Q: What does LDA give for Mg-substituted wurtzite ZnO (50% cation-site substitution) ((0001) film, +2% epitaxial strain, one Zn24Mg24O48 SQS supercell) (remark: the same calculation in r2SCAN+rVV10 missed its lab check)?
A: The high-frequency dielectric constant perpendicular to the c axis is 3.71 and the ε_∞,∥ is 3.79.

Q: What does r2SCAN give for wurtzite GaN with Sc on 8.33% of the cation sites ((0001) film at -3% biaxial strain, one quasi-random Ga44Sc4N48 cell) (remark: the same calculation in r2SCAN+rVV10 missed its lab check)?
A: The high-frequency dielectric constant perpendicular to the c axis is 5.31 and the ε_∞,∥ is 5.68.

Q: What does r2SCAN+rVV10 give for wurtzite GaN with Be on 12.5% of the cation sites and compensating vacancies on 4.17% of the N sites (stress-free, one quasi-random Ga42Be6N46 cell) (remark: this method missed its lab check)?
A: The high-frequency dielectric constant perpendicular to the c axis is 5.33 and the ε_∞,∥ is 5.46.

Task: estimate the PBEsol result for B-substituted wurtzite GaN (4.17% cation-site substitution) ((0001) film, -1% epitaxial strain, one Ga46B2N48 SQS supercell) (remark: the same calculation in r2SCAN+rVV10 missed its lab check).
Answer: high-frequency dielectric constant perpendicular to the c axis 5.74 and ε_∞,∥ 6.02

Q: What does PBEsol give for Sc-substituted wurtzite GaN (41.7% cation-site substitution) ((0001) film, -3% epitaxial strain, one Ga28Sc20N48 SQS supercell) (remark: the same calculation in r2SCAN+rVV10 missed its lab check)?
A: The high-frequency dielectric constant perpendicular to the c axis is 6.26 and the ε_∞,∥ is 6.47.

Q: What does LDA give for Mg-Si co-doped wurtzite GaN with 16.7% Mg and 16.7% Si on the cation sites (σ = 0, single SQS configuration, Ga32Mg8Si8N48) (remark: the same calculation in r2SCAN+rVV10 missed its lab check)?
A: The high-frequency dielectric constant perpendicular to the c axis is 5.31 and the ε_∞,∥ is 5.49.

Task: estimate the HSE06 result for Sc-substituted wurtzite GaN (41.7% cation-site substitution) (σ = 0, single SQS configuration, Ga28Sc20N48) (remark: the same calculation in r2SCAN+rVV10 missed its lab check).
Answer: high-frequency dielectric constant perpendicular to the c axis 5.41 and ε_∞,∥ 5.58

Q: What does r2SCAN+rVV10 give for wurtzite GaN co-doped with Mg on 8.33% of cation sites and O on 8.33% of anion sites (σ = 0, single SQS configuration, Ga44Mg4N44O4) (remark: this method missed its lab check)?
A: The high-frequency dielectric constant perpendicular to the c axis is 5.19 and the ε_∞,∥ is 5.33.

Task: estimate the r2SCAN result for Mg-substituted wurtzite ZnO (66.7% cation-site substitution) ((0001) film, 0% epitaxial strain, one Mg32Zn16O48 SQS supercell) (remark: the same calculation in r2SCAN+rVV10 missed its lab check).
Answer: high-frequency dielectric constant perpendicular to the c axis 3.16 and ε_∞,∥ 3.23

Q: What does HSE06 give for Zn-Ge co-doped wurtzite AlN with 16.7% Zn and 16.7% Ge on the cation sites (σ = 0, single SQS configuration, Al32Zn8Ge8N48) (remark: the same calculation in r2SCAN+rVV10 missed its lab check)?
A: The high-frequency dielectric constant perpendicular to the c axis is 4.52 and the ε_∞,∥ is 4.68.

Q: What does r2SCAN+rVV10 give for w-Zn0.67Mg0.33O with 2.08% Ce and 2.08% compensating vacancies on the cation sublattice (σ = 0, single SQS configuration, Zn30Mg16CeO48) (remark: this method missed its lab check)?
A: The high-frequency dielectric constant perpendicular to the c axis is 3.74 and the ε_∞,∥ is 3.81.

Task: estimate the LDA result for Sc-substituted wurtzite AlN (16.7% of all cation sites) with neighboring c-plane cation layers filled one by one (unstrained Al40Sc8N48 supercell) (remark: the same calculation in r2SCAN+rVV10 missed its lab check).
Answer: high-frequency dielectric constant perpendicular to the c axis 4.99 and ε_∞,∥ 5.09

Q: What does r2SCAN+rVV10 give for Ca-Ti co-doped wurtzite AlN with 25% Ca and 25% Ti on the cation sites (σ = 0, single SQS configuration, Al24Ca12Ti12N48) (remark: this method missed its lab check)?
A: The high-frequency dielectric constant perpendicular to the c axis is 5.49 and the ε_∞,∥ is 5.61.

Task: estimate the LDA result for wurtzite AlN with Mg on 16.7% of the cation sites and Si on 16.7% of the cation sites ((0001) film at -1% biaxial strain, one quasi-random Al32Mg8Si8N48 cell) (remark: the same calculation in r2SCAN+rVV10 missed its lab check).
Answer: high-frequency dielectric constant perpendicular to the c axis 4.49 and ε_∞,∥ 4.73

Task: estimate the LDA result for Ca-Ta co-doped wurtzite AlN with 8.33% Ca and 4.17% Ta on the cation sites (σ = 0, single SQS configuration, Al42Ca4Ta2N48) (remark: the same calculation in r2SCAN+rVV10 missed its lab check).
Answer: high-frequency dielectric constant perpendicular to the c axis 4.82 and ε_∞,∥ 5.05

Q: What does r2SCAN+rVV10 give for Y-substituted wurtzite AlN (16.7% cation-site substitution) ((0001) film, -3% epitaxial strain, one Al40Y8N48 SQS supercell) (remark: this method missed its lab check)?
A: The high-frequency dielectric constant perpendicular to the c axis is 4.70 and the ε_∞,∥ is 4.89.

Task: estimate the PBEsol result for Li-Ta co-doped wurtzite AlN with 16.7% Li and 16.7% Ta on the cation sites (σ = 0, single SQS configuration, Al32Li8Ta8N48) (remark: the same calculation in r2SCAN+rVV10 missed its lab check).
Answer: high-frequency dielectric constant perpendicular to the c axis 5.82 and ε_∞,∥ 6.39

Q: What does r2SCAN give for Zn-Ti co-doped wurtzite AlN with 8.33% Zn and 8.33% Ti on the cation sites ((0001) film, +1% epitaxial strain, one Al40Zn4Ti4N48 SQS supercell) (remark: the same calculation in r2SCAN+rVV10 missed its lab check)?
A: The high-frequency dielectric constant perpendicular to the c axis is 4.71 and the ε_∞,∥ is 5.09.

Q: What does r2SCAN give for B-substituted wurtzite Al0.67Sc0.33N (16.7% cation-site substitution) ((0001) film, 0% epitaxial strain, one Al24Sc16B8N48 SQS supercell) (remark: the same calculation in r2SCAN+rVV10 missed its lab check)?
A: The high-frequency dielectric constant perpendicular to the c axis is 5.28 and the ε_∞,∥ is 5.37.

Q: What does LDA give for La-substituted wurtzite Al0.75Sc0.25N (8.33% cation-site substitution) ((0001) film, +3% epitaxial strain, one Al32Sc12La4N48 SQS supercell) (remark: the same calculation in r2SCAN+rVV10 missed its lab check)?
A: The high-frequency dielectric constant perpendicular to the c axis is 5.79 and the ε_∞,∥ is 6.02.

Task: estimate the PBEsol result for Gd-substituted wurtzite Al0.67Sc0.33N (2.08% cation-site substitution) (σ = 0, single SQS configuration, Al31Sc16GdN48) (remark: the same calculation in r2SCAN+rVV10 missed its lab check).
Answer: high-frequency dielectric constant perpendicular to the c axis 5.50 and ε_∞,∥ 5.79

Q: What does r2SCAN give for Be-substituted wurtzite ZnO (8.33% cation-site substitution) ((0001) film, -3% epitaxial strain, one Zn44Be4O48 SQS supercell) (remark: the same calculation in r2SCAN+rVV10 missed its lab check)?
A: The high-frequency dielectric constant perpendicular to the c axis is 4.10 and the ε_∞,∥ is 4.33.

Q: What does r2SCAN give for Mg-Si co-doped wurtzite AlN with 8.33% Mg and 8.33% Si on the cation sites ((0001) film, -2% epitaxial strain, one Al40Mg4Si4N48 SQS supercell) (remark: the same calculation in r2SCAN+rVV10 missed its lab check)?
A: The high-frequency dielectric constant perpendicular to the c axis is 4.15 and the ε_∞,∥ is 4.40.

Task: estimate the r2SCAN+rVV10 result for Ca-Zr co-doped wurtzite AlN with 16.7% Ca and 16.7% Zr on the cation sites (σ = 0, single SQS configuration, Al32Ca8Zr8N48) (remark: this method missed its lab check).
Answer: high-frequency dielectric constant perpendicular to the c axis 5.11 and ε_∞,∥ 5.26